{"compound": "tetragonal Sr2NiO3", "space_group": "P42/mmc", "method": "r2SCAN", "density ρ [g/cm3]": 5.50, "E_hull (compound itself excluded from the hull) [meV/atom]": 11, "cohesion energy [eV atom⁻¹]": 5.18}